{"formula": "Cu2 Ni3 Ti2", "sg": "C2/m, No. 12", "xc": "r²SCAN", "mean Bader basin volume (Ti) [Å³]": 9.4, "mean Bader basin volume (Ni) [Å³]": 12.8, "mean Bader basin volume (Cu) [Å³]": 13.8}
{"formula": "Br8 H2 K1 Os1", "sg": "P-1, No. 2", "xc": "r²SCAN+rVV10", "mean Bader basin volume (K) [Å³]": 22.7, "mean Bader basin volume (Os) [Å³]": 14.8, "mean Bader basin volume (H) [Å³]": 4.7, "mean Bader basin volume (Br) [Å³]": 35.8}
{"formula": "Sc4Pd2Ga", "sg": "R-3m", "xc": "r²SCAN", "mean Bader basin volume (Sc) [Å³]": 12.8, "mean Bader basin volume (Pd) [Å³]": 32.7, "mean Bader basin volume (Ga) [Å³]": 22.8}
{"formula": "La5 Pd1", "sg": "Cmmm, No. 65", "xc": "r²SCAN", "mean Bader basin volume (La) [Å³]": 33.5, "mean Bader basin volume (Pd) [Å³]": 33.0}
{"formula": "Fe3 La1 O9 Sr2", "sg": "P-3m1, No. 164", "xc": "r²SCAN+U", "mean Bader basin volume (Sr) [Å³]": 15.3, "mean Bader basin volume (La) [Å³]": 17.3, "mean Bader basin volume (Fe) [Å³]": 6.7, "mean Bader basin volume (O) [Å³]": 11.8}
{"formula": "KCaInTe3", "sg": "Cmcm", "xc": "r²SCAN+rVV10", "mean Bader basin volume (K) [Å³]": 23.2, "mean Bader basin volume (Ca) [Å³]": 14.8, "mean Bader basin volume (In) [Å³]": 23.0, "mean Bader basin volume (Te) [Å³]": 50.6}
{"formula": "Ba4CaCu3O9", "sg": "Pm-3n", "xc": "r²SCAN", "mean Bader basin volume (Ba) [Å³]": 23.2, "mean Bader basin volume (Ca) [Å³]": 10.3, "mean Bader basin volume (Cu) [Å³]": 12.6, "mean Bader basin volume (O) [Å³]": 13.4}
{"formula": "Al4 Ca1 Rh1", "sg": "Pmma, No. 51", "xc": "r²SCAN", "mean Bader basin volume (Ca) [Å³]": 14.0, "mean Bader basin volume (Rh) [Å³]": 37.2, "mean Bader basin volume (Al) [Å³]": 14.8}
{"formula": "SrCaPd2Ga4", "sg": "Amm2", "xc": "r²SCAN", "mean Bader basin volume (Sr) [Å³]": 18.7, "mean Bader basin volume (Ca) [Å³]": 14.7, "mean Bader basin volume (Pd) [Å³]": 22.9, "mean Bader basin volume (Ga) [Å³]": 21.3}
{"formula": "Zr2FeCo6", "sg": "C2/m", "xc": "r²SCAN", "mean Bader basin volume (Zr) [Å³]": 13.3, "mean Bader basin volume (Fe) [Å³]": 12.2, "mean Bader basin volume (Co) [Å³]": 13.4}
{"formula": "Ga5 Mn1 Rh4", "sg": "P4/mmm, No. 123", "xc": "r²SCAN", "mean Bader basin volume (Mn) [Å³]": 12.8, "mean Bader basin volume (Rh) [Å³]": 16.3, "mean Bader basin volume (Ga) [Å³]": 11.7}
{"formula": "Cu3Sn3S8", "sg": "R-3m", "xc": "r²SCAN", "mean Bader basin volume (Cu) [Å³]": 13.3, "mean Bader basin volume (Sn) [Å³]": 14.6, "mean Bader basin volume (S) [Å³]": 24.1}
{"formula": "C13H12N4O2", "sg": "P-1", "xc": "r²SCAN+rVV10", "mean Bader basin volume (C) [Å³]": 9.8, "mean Bader basin volume (H) [Å³]": 5.4, "mean Bader basin volume (O) [Å³]": 16.6, "mean Bader basin volume (N) [Å³]": 13.8}
{"formula": "Sr2RhPtAl4", "sg": "Amm2", "xc": "r²SCAN", "mean Bader basin volume (Sr) [Å³]": 20.5, "mean Bader basin volume (Rh) [Å³]": 36.9, "mean Bader basin volume (Pt) [Å³]": 39.4, "mean Bader basin volume (Al) [Å³]": 15.2}
{"formula": "Ag5 Mg1 Sr12", "sg": "Immm, No. 71", "xc": "r²SCAN", "mean Bader basin volume (Sr) [Å³]": 32.0, "mean Bader basin volume (Mg) [Å³]": 77.6, "mean Bader basin volume (Ag) [Å³]": 49.4}
{"formula": "La6Pd5Ag", "sg": "Immm", "xc": "r²SCAN", "mean Bader basin volume (La) [Å³]": 22.7, "mean Bader basin volume (Pd) [Å³]": 27.7, "mean Bader basin volume (Ag) [Å³]": 26.9}